Within r²SCAN, tetragonal TiTaMnRu (P4mm) is found to have a Ti 3d projected DOS at the Fermi level (states/eV per Ti atom) of 0.18, a Ta 5d projected DOS at the Fermi level (states/eV per Ta atom) of 0.16, a Mn 3d projected DOS at the Fermi level (states/eV per Mn atom) of 0.18 and a Ru 4d projected DOS at the Fermi level (states/eV per Ru atom) of 0.12.